First-principles data

B2 ruthenium aluminide was studied in PET-MAD-S 1.6 (machine-learned potential) (remark: without LO-TO splitting), where its highest phonon wavenumber at q = 0 (without LO–TO splitting) equals 320 cm⁻¹.
Within PBE+D3(BJ), In2GaAl2P5 (indium gallium aluminum phosphide) [Cm, no. 8] is found to have a calculated minimum direct energy gap of 1.469 eV.
B2NP [R3m, no. 160] (-2% biaxial strain in the (0001) plane) was studied in LDA, where its lowest zone-centre optic mode frequency (negative when imaginary) equals 291.9 cm⁻¹.
Within PET-MAD-S 1.6 (machine-learned potential), YAg [Cmcm] (remark: without LO-TO splitting) is found to have a highest phonon wavenumber at q = 0 (without LO–TO splitting) of 147 cm⁻¹.